Calculated properties

Formula	Symmetry	Case	Method	Remark	Result
SnSi4CGe4	R3m	at 1 GPa	GFN1-xTB (tight binding)	-	density of electronic states g(E) within roughly 0.2 eV on either side of the Fermi level 0.124 states/eV per atom
Ru₂CuAl₆	C2/m	2.5 GPa	optB88-vdW	-	density of electronic states g(E) within roughly 0.2 eV on either side of the Fermi level 0.208 states/eV per atom
rhombohedral antimony	R3̄m	2 GPa	GGA-PBEsol	doubtful	density of electronic states g(E) within roughly 0.2 eV on either side of the Fermi level 0.099 states/eV per atom
ordered TaW₁.₅Mo₀.₅	Cmm2	-	optB88-vdW	-	density of electronic states g(E) within roughly 0.2 eV on either side of the Fermi level 0.522 states/eV per atom
Sn₂CO	R3̄m	-	GGA-PBE	-	density of electronic states g(E) within roughly 0.2 eV on either side of the Fermi level 0.417 states/eV per atom; Fermi velocity averaged over the Fermi surface 5.988 10⁵ m/s
Ti3Sb	Pm-3n	-	GGA-PBE	-	density of electronic states g(E) within roughly 0.2 eV on either side of the Fermi level 1.720 states/eV per atom
Cd₂PF	R3̄m	10 GPa	GGA-PBEsol	doubtful	density of electronic states g(E) within roughly 0.2 eV on either side of the Fermi level 0.031 states/eV per atom
ordered Ta₀.₅Nb₀.₅C	P6̄m2	+1.6% equibiaxial strain in (0001)	revPBE	-	density of electronic states g(E) within roughly 0.2 eV on either side of the Fermi level 0.450 states/eV per atom; Fermi velocity averaged over the Fermi surface 6.079 10⁵ m/s; ΔE vs. the undeformed cell 10.63 meV atom⁻¹; mean in-plane stress (negative in compression) 7.827 GPa